stepped (000-1) surface of 4H-SiC (bilayer step height), all other surface sites capped by H, reaction SiH2Cl* + H* → SiH2* + HCl(g) (elimination from an adsorbed fragment; the group's Cl leaves with the other site's H, and its Si atom bonds to that site) at an atom of a step's edge and the lower terrace's nearest (Si-SiH2Cl and C-H), 2.62 nm² surface cell | ωB97M-V//r2SCAN+rVV10 (remark: not checked against measurements) | E_act: 3.18 eV | Eb,rev referenced to the adsorbed products: 1.68 eV
Si(111) surface with each topmost Si atom bonded to one F atom, etch step (*Si)3SiF + NH3(g) → (*Si)3Si(NH2) + HF(g) (NH3 replacing F), 1.15 nm² surface cell | HSE06-D3(BJ)//r2SCAN+rVV10 (remark: r2SCAN+rVV10 missed its lab check on barriers) | barrier height ΔE‡ above the adsorbed pre-reaction complex: 0.54 eV | transition state energy ETS referenced to the free reactants: 0.21 eV | energy barrier for the reverse reaction, starting from an intermediate: 0.45 eV | max(E_later − E_earlier) over all pairs of states on the reaction pathway, desorption included: 0.75 eV
Hf2Si2O5N2 (amorphous), reaction Si-O + H2O → Si-OH + H-O of one molecule with one Si-O bond, for cleavage of one 1.64 Å bond selected for a low saddle-point energy, between the attacked Si (bonded to 3 O, 1 N) and the leaving O (bonded to 1 Si, 2 Hf, at 90° and 138° to the bond) | r2SCAN on r2SCAN+rVV10 geometries (remark: barely checked against measurements; a learned potential made the glass; other bonds change too; probably about 0.2 eV too low, to judge by coupled cluster on molecules; the search is unsure in glasses with a metal; includes the molecule's move from another atom, where it may react more easily; the attacked bond doesn't fully break) | activation barrier ΔE‡ referenced to the molecule's most stable precursor state at the bond: 0.70 eV
clean GaAs(001)-c(4×4)α, reaction PH3(g) → PH2* + H* (dissociative adsorption; PH2 goes to the Ga atom and H to the As atom) at the two atoms of one dimer (bare Ga and bare As), the dimer is the middle one of its block, 1.28 nm² cell | HSE06-D3(BJ)//r2SCAN+rVV10 (remark: r2SCAN+rVV10 missed its lab check on barriers) | ΔE‡ (from the adsorbed state): 1.39 eV | relative energy of the transition state (zero = separated reactants): 0.48 eV | reverse barrier height Eb,rev: 1.07 eV
amorphous InGaZnO4 with 6.9 OH per nm², reaction O-ZnEt* + H2O → O-Zn(OH)* + C2H6 (co-reactant's ligand exchange; following O-H* + ZnEt2 → O-ZnEt* + C2H6; the grafted Zn is bonded to two O of the surface), 1.16 nm² cell | ωB97M-V//r2SCAN+rVV10 (remark: r2SCAN+rVV10 missed its lab check on barriers; one patch of a glass that a learned potential made; the barrier may be largely the molecule's release from another site) | ΔE‡ (from the adsorbed state): 1.42 eV | relative energy of the transition state (zero = separated reactants): 0.49 eV | Eb,rev referenced to the adsorbed products: 1.21 eV
otherwise H-covered Si(001)-2×1, reaction SiH2Cl* + H* → SiH2* + HCl(g) (elimination from an adsorbed fragment; the group's Cl leaves with the other site's H, and its Si atom bonds to that site) at neighbouring atoms of two dimers in one row (Ge-SiH2Cl and Ge-H), 2.36 nm² cell | rev-vdW-DF2//r2SCAN+rVV10 (remark: not checked against measurements) | activation barrier relative to the start of the reaction pathway: 2.43 eV | Eb,rev referenced to the adsorbed products: 0.91 eV
hydroxylated α-Al2O3(0001) surface (15.3 bridging OH nm⁻²), reaction O-H* + GaMe3 → O-GaMe2* + CH4 (first ligand exchange), 1.37 nm² surface cell | rev-vdW-DF2//r2SCAN+rVV10 (remark: r2SCAN+rVV10 missed its lab check on barriers) | ΔE‡ (from the adsorbed state): 1.08 eV | relative energy of the transition state (zero = separated reactants): 0.09 eV | Eb,rev referenced to the adsorbed products: 1.25 eV | max(Ej − Ei) over all states i and later states j of the reaction path, including the desorbed state: 1.08 eV
hydroxylated (101) face of α-cristobalite (SiO2) bearing 4.9 Q³ silanols per nm², etch step (*O)3ZrF + HCl(g) → (*O)2ZrClF···*OH (HCl adding across the Zr-O back bond; Zr in place of the reacting Si atom), 1.63 nm² surface cell | HSE06-D3(BJ)//r2SCAN+rVV10 with a CCSD(T) cluster correction (remark: r2SCAN+rVV10 missed its lab check on barriers; a lower adsorbed state, with the proton already passed, may exist) | barrier height ΔE‡ above the adsorbed pre-reaction complex: 0.36 eV
amorphous Si2N2O, reaction Si-N + HBr → Si-Br + H-N of one molecule with one Si-N bond, at the bond with the lowest transition state found | r2SCAN on r2SCAN+rVV10 geometries (remark: barely checked against measurements; a learned potential made the glass; probably about 0.2 eV too low, to judge by coupled cluster on molecules; the molecule may have easier ways to react; the attacked bond doesn't fully break) | activation barrier ΔE‡ referenced to the molecule's most stable precursor state at the bond: 0.21 eV
bare platinum(111), reaction Hf(NMe2)4 → Hf(NMe2)3* + NMe2* (Hf(NMe2)4 = tetrakis(dimethylamido)hafnium), 1.07 nm² supercell | RPBE//r2SCAN+rVV10 (remark: r2SCAN+rVV10 missed its lab check on barriers; a higher saddle may lie on the way; crowded by its periodic images; its electronic state is in doubt) | barrier height measured from the adsorbed state: 1.10 eV | ΔETS (vs. separated reactants): 0.91 eV
non-crystalline SiCN hydrogenated to 21 at.% H (cell formula Si46N32C26H28), reaction Si-N + H2O → Si-OH + H-N of one molecule with one Si-N bond, one bond chosen as representative, 1.79 Å long, coordination 4 N at the attacked Si and 3 Si at the leaving N, angles to the bond at that N 115° and 124° | PBE0-D3(BJ) on r2SCAN+rVV10 geometries (remark: barely checked against measurements; the glass is a bond-switching model; other bonds change too; this glass's gap and easiest reactions may be those of defects; probably about 0.2 eV too low, to judge by coupled cluster on molecules; includes the molecule's move from another atom, where it may react more easily) | activation barrier ΔE‡ referenced to the molecule's most stable precursor state at the bond: 1.52 eV
H-passivated Ge(110), reaction SnH4(g) + H* → SnH3* + H2(g) (exchange with a surface group; the two bonds swap partners) at a surface Ge atom, 1.36 nm² surface cell | r2SCAN+rVV10 (remark: not checked against measurements) | ΔE‡ (from the adsorbed state): 1.74 eV | relative energy of the transition state (zero = separated reactants): 1.56 eV | max(Ej − Ei) over all states i and later states j of the reaction path, including the desorbed state: 1.74 eV
β-Si3N4(0001) surface with 6.0 NH2/nm² and 6.0 NH/nm², reaction N-H* + AlMe2Cl → N-AlMeCl* + CH4 (first ligand exchange), 1.50 nm² surface cell | ωB97M-V//r2SCAN+rVV10 (remark: r2SCAN+rVV10 missed its lab check on barriers) | ΔE‡ (from the adsorbed state): 1.56 eV | relative energy of the transition state (zero = separated reactants): -0.19 eV | Eb,rev referenced to the adsorbed products: 1.35 eV
bare MgO(100), etch step *OH + *OH → *O + H2O(g) (H2O forming from OH and a neighbouring OH; once the site has reacted with 2 HCl), 1.41 nm² cell | rev-vdW-DF2//r2SCAN+rVV10 (remark: not checked against measurements; a higher saddle may lie on the way; the initial surface may have a lower form; the saddle covers only a later part of the step) | forward barrier height ΔE‡: 2.02 eV
bare rutile SnO2(110), reaction HfCl4 → HfCl3* + Cl* (dissociative adsorption), 1.29 nm² surface cell | HSE06-D3(BJ)//r2SCAN+rVV10 (remark: r2SCAN+rVV10 missed its lab check on barriers; sensitive to the slab's thickness; the saddle may be that of another motion) | ΔE‡ (from the adsorbed state): 0.50 eV | relative energy of the transition state (zero = separated reactants): -2.95 eV | reverse barrier height Eb,rev: 1.48 eV
bare C54 TiSi2(001) surface, reaction C3H9Si* + H2O → C3H10Si + OH* at a full inhibitor layer of (dimethylamino)trimethylsilane (bound by SiMe3(NMe2) → SiC3H9* + C2H6N*; 1.3 per nm²), 1.57 nm² supercell | rev-vdW-DF2//r2SCAN+rVV10 (remark: r2SCAN+rVV10 missed its lab check on layers' densities and losses; the slab has a lower form) | barrier height measured from the adsorbed state: 0.57 eV | ΔETS (vs. separated reactants): -0.08 eV | energy change of reaction from isolated reactants to adsorbed products: -1.28 eV | reaction energy from the separated reactants to the separated products: -0.64 eV | product desorption energy: 0.64 eV